Simulation summary

| Crystal | Space group | Functional | Calculated band-gap energy [eV] | lab value |
|---|---|---|---|---|
| CdBeZn2S4 | P3m1 | PBEsol | 1.8 | - |
| Au5Sn | R32 | r2SCAN+D3(BJ)-ATM+SOC | 0.0 | band gap = 0 eV (a metal, no gap) |